Computed values

* (100) AmOCl surface [No. 129], 7.9 Å thick film: HSEsol (remark: doubtful) calculated band gap 2.4 eV
* SrIr<sub>2</sub>In<sub>2</sub> [No. 129], neutral In<sub>Ir</sub> defect (4-fold site), supercell of 30 atoms: r2SCAN meta-GGA mean outward shift of the defect site's first shell of neighbours 0.163 Å, largest shift of a host atom 0.284 Å